Calculated properties

When chalcopyrite InAlAs2 in I-42d is calculated with r2SCAN+rVV10, the rms displacement along one axis at 298 K (In) is 0.103 Å, the rms displacement along one axis at 298 K (Al) is 0.096 Å and the rms displacement along one axis at 298 K (As) is 0.092 Å.
When YCr(BO3)2 in R-3, #148 (T = 300 K) is calculated with r2SCAN+U, the frequency below which heat is carried (50%) is 79 cm-1 and the frequency below which heat is carried (90%) is 227 cm-1.